We ran r2SCAN+rVV10 on Ga₂LiAsS₂ [#119] and found that its bulk modulus B is 56 GPa. When Ba$_{9}$As$_{2}$Se$_{6}$ [C2/m] is calculated with DFT-r2SCAN, the calculated minimum direct band gap is 0.64 eV. When In$_{3}$DyO$_{6}$ [I2$_{1}$2$_{1}$2$_{1}$] is calculated with the study of doping limits (r2SCAN, against HSE06's band edges), the p-type doping limit above the VBM is 1.00 eV and the n-type Fermi-level limit below E$_{C}$ is -1.10 eV. We ran r2SCAN+rVV10 on W$_{6}$TeBr$_{3}$Cl$_{7}$ [R32] and found that its mass density is 6.21 g/cm^3, its energy relative to the most stable decomposition products is 26 meV per atom and its cohesive energy per atom is 4.63 eV per atom. We ran r2SCAN+rVV10 on YBi3(AsO4)4 [P-4] and found that its average volume per atom is 12.3 Å³ per atom. When LiPb4GdTh6Cl36 [P1] is calculated with r2SCAN+rVV10 (remark: the magnetic order is undecided), the net magnetization is 0.15 μB per atom. We ran DFT-r2SCAN on Mo$_{2}$BeN$_{4}$ [P6$_{3}$/mmc] and found that its calculated band gap E$_{g}$ is 0.00 eV. When a H interstitial defect in GaZn$_{2}$CuTe$_{4}$ [I$\bar{4}$] is calculated with r2SCAN, against HSE06's band edges, the donor ionisation energy (E$_{C}$ − E$_{D}$) is 0.70 eV, the acceptor transition level relative to the valence band maximum is 0.78 eV, the deepest defect transition level, from the nearer of the VBM and CBM is 0.70 eV and the ΔE$_{form}$(H_i, q = +1) at the VBM is 1.26 eV. When the (10$\bar{1}$0) face of AlBe$_{2}$AgO$_{4}$ [P$\bar{3}$m1] is calculated with r2SCAN+rVV10, the surface energy γ is 1.48 J m⁻². When Ga$_{3}$BN$_{4}$ [Cm] (start: r²SCAN, carriers: electrons) is calculated with G0W0 from r2SCAN, with spin-orbit coupling where it matters, averaged at 300 K, over all directions, the mean G₀W₀ electron effective mass is 0.29 m_0. We ran r2SCAN+rVV10 on As$_{4}$S$_{29}$ [P1] and found that its mass density is 2.31 g/cm^3, its energy relative to the most stable decomposition products is 27 meV per atom and its cohesive energy per atom is 3.10 eV per atom. When NaCaSbO4 [Pbcn] is calculated with DD-r2SCANH with spin-orbit coupling, the calculated band gap E$_{g}$ is 6.17 eV. We ran DFT-r2SCAN on Os$_{8}$HfSc$_{3}$ [P3m1] and found that its E$_{form}$ is -0.42 eV per atom. When V$_{2}$HfO$_{6}$ [C2/m] is calculated with DFT-HSE06 (remark: the magnetic order is undecided), the energy gain of the FM state over the most stable alternative spin configuration is -0.7 meV per magnetic atom. We ran r2SCAN+rVV10 on the (101) face of Bi$_{2}$BaTe$_{4}$ [Pnma] and found that its surface energy γ is 0.47 J m⁻². When the (10-14) surface of ErNiAl4Ge2 [R-3m] (slab: large) is calculated with RPBE (remark: relaxed again to a volume 9% larger than its try's), the RPBE ΔE$_{ads}$(*Cl) is -1.42 eV, the ΔE_OH* (RPBE) is -0.93 eV and the RPBE adsorption energy of Cl relative to that of OH is -0.50 eV.